First-principles data

Crystal & Method & Remark & net magnetic moment μ [μB per atom] & experimental value \\
\hline
gamma′-AlNi$_{3}$ & PBE & - & 0.18 & saturation moment per atom 0.0575 μB (L12) \\
pyrite-type MnTe$_{2}$ & HSE06 & in its own antiferromagnetic order & 0.00 & - \\